DFT results

We ran r2SCAN with semicore states on a Ga atom (bonded to 4 O at 1.80 to 1.92 Å) in amorphous InGaZnO4 (defect-free, quenched sample 1) (remark: such values missed their lab check; a learned potential made the glass) and found that its quadrupole coupling C_Q of ⁷¹Ga is 14.0 MHz.
We ran r2SCAN on wurtzite GaN with 12.5% Mg and 12.5% Hf on the cation sublattice (fully relaxed, single Ga36Mg6Hf6N48 SQS, single domain) (remark: the same calculation in r2SCAN+rVV10 missed its lab check) and found that its piezoelectric constant d33 is 7.5 pm/V, its piezoelectric constant d31 is -3.0 pm/V, its piezoelectric constant d15 is -2.9 pm/V and its piezoelectric constant d33,f of a clamped film (along c) is 5.17 pm/V.
When the gas-phase reaction SiH3(iPr) → SiH2 + C3H8 is calculated with transition-state theory on ωB97M(2)//PBE0-D3(BJ) (remark: not checked against measurements), the log10 of the high-pressure rate constant in s⁻¹ (200 °C) is -18.5, the log10 of the high-pressure rate constant in s⁻¹ (300 °C) is -12.9 and the log10 of the high-pressure rate constant in s⁻¹ (400 °C) is -9.0.
When gaseous BCl3(PMe3) (name: trichloro(trimethylphosphine)boron) is calculated with binary-encounter-Bethe (BEB) theory on Hartree-Fock orbitals with an ωB97M-V threshold (remark: not checked against measurements), the peak total electron-impact ionization cross section is 22.6 Å² and the electron energy at the peak of the ionization cross section is 72 eV.
When the reaction [C2H3O2]* + Ru(EtCp)(NC4H4) → EtCp* + [C2H3O2]Ru(NC4H4) (Ru(EtCp)(NC4H4) = (ethylcyclopentadienyl)(pyrrolyl)ruthenium) at a full inhibitor layer of acetic acid (bound by AcOH + OH* → C2H3O2* + H2O; 3.4 per nm²) on a-SiO2 with an OH site density of 4.1 sites/nm² (simulation cell cross-section 1.45 nm²) is calculated with r2SCAN+rVV10 (remark: not checked against measurements; a higher saddle may lie on the way; from a constrained structure, not a true saddle; one patch of a glass that a learned potential made; the slab has a lower form), the transition-state energy (relative to the separated reactants) is 1.97 eV and the activation barrier (from the adsorbed state) is 2.73 eV.
When a pair of neutral Cu and Cs atoms in vacuum (unrestricted formalism, lowest electronic state obtained) is calculated with scalar-relativistic r2SCAN, the net number of unpaired spins (0.9 Å apart) is 0.00, the net number of unpaired spins (1 Å apart) is 0.00, the net number of unpaired spins (1.1 Å apart) is 0.00, the net number of unpaired spins (1.2 Å apart) is 0.00, the net number of unpaired spins (1.3 Å apart) is 0.00 and the net number of unpaired spins (1.4 Å apart) is 0.00.
When diffusion of subsurface N toward the Ta(110) surface (1.6 N atoms/nm², from the lowest-energy site at a depth of 2.15–4.3 Å to the lowest-energy site within 2.15 Å below the surface) is calculated with BEEF-vdW on rescaled rev-vdW-DF2 geometries, the overall barrier (without zero-point energy) is 1.89 eV.
When an extra Mg atom in PSG with P:Si = 1:8 (E_F = E_g/2 above the VBM) is calculated with r2SCAN+rVV10 on r2SCAN geometries (remark: not checked against measurements; the glass is a bond-switching model; no lower charge was tried), the most stable charge state is 0.00 e.
When the reaction Ge-H* + HfCl4 → Ge-HfCl3* + HCl on 2×1 reconstruction of the Si0.5Ge0.5 (100) surface terminated with one hydrogen per dimerized atom (A = 1.22 nm², P = 10 Pa) is calculated with transition-state theory on rev-vdW-DF2//r2SCAN+rVV10 (remark: this method missed its lab check on sticking probabilities; one random arrangement of the alloy; with estimated vibrations), the log10 of the net rate per site in s⁻¹, ignoring competing reactions (150 °C) is -11.0, the log10 of the net rate per site in s⁻¹, ignoring competing reactions (250 °C) is -8.8, the log10 of the net rate per site in s⁻¹, ignoring competing reactions (350 °C) is -7.3 and the log10 of the net rate per site in s⁻¹, ignoring competing reactions (450 °C) is -6.1.
We ran RPBE on O-doped Σ5 (210)[001] symmetric tilt grain boundary of bcc W (0.90 nm² per solute atom) (remark: only its sign in r2SCAN was checked against measurements) and found that its Rice-Wang change in the work of separation per solute atom (negative if embrittling) (solute at its most stable site on either fracture surface) is -2.46 eV.
When the etch step HBr(g) → Br (on 1 Ti) + H (on 1 O) (HBr splitting its H-Br bond, starting over Ti and O) on bare tetragonal SrTiO3(001), TiO2-ended (1.21 nm² cell) is calculated with RPBE//r2SCAN+rVV10 (remark: not checked against measurements), the reaction energy (from the separated reactants to the product) is -1.32 eV.
We ran r2SCAN on a selenium dopant on an oxygen site in m-HfO2 (O site, CN = 3 (Hf), d_avg = 2.08 Å, M = 0 μB (q = +2), 1 μB (q = +1)) (remark: it has rearranged away from the named sites; one charge is never the lowest (negative U); this method missed its lab check) and found that its transition level above valence band (+2/+1) is 1.67 eV and its transition level below conduction band (+2/+1) is 2.92 eV.
We ran non-spin-polarized r2SCAN+rVV10//rev-vdW-DF2 in VASP on AlH(CH3)2* → AlH(CH3)* + CH3* on RuAl(100) (remark: the same calculation in rev-vdW-DF2 missed its lab check; these minima needn't be the lowest) and found that its forward barrier from the local minimum just before the transition state is 0.809 eV and its reverse barrier from the local minimum just after the transition state is -0.016 eV.
We ran PW6B95-D3(BJ)//ωB97X-D3(BJ) on Ti(CH3)Cl3 + Si2H6 → TiHCl3 + CH3SiH2SiH3 (gas-phase ligand exchange) (remark: not checked against measurements) and found that its reaction enthalpy at 298 K is 23.1 kJ/mol.
We ran transition-state theory on r2SCAN+rVV10 on Mo(C6H6)2 adsorbed on a full inhibitor layer of bis(dimethylamino)dimethylsilane (bound by SiMe2(NMe2)2 → SiC4H12N* + C2H6N*; 1.1 per nm²) on bare TiN(100) (1.78 nm² cell, gas at 10 Pa) (remark: not checked against measurements; a structure isn't fully relaxed; its electronic state is in doubt; with estimated vibrations) and found that its log10 of the equilibrium fractional coverage by the intact molecule, ignoring reactions (250 °C) is -6.6.
We ran r2SCAN+rVV10 on an F atom (bonded to W, and to Ti of the surface; F-W 2.15 Å, F-surface Ti 1.94 Å) of intact adsorbed WF6 on bare C54-TiSi2(001) (coverage 0.64 per nm²) (remark: the thin slab distorts; the surface is metastable, as it has a lower form; at best metastable, as a reacted form is lower) and found that its height above the adsorbate-free surface's top heavy atom is 2.0 Å.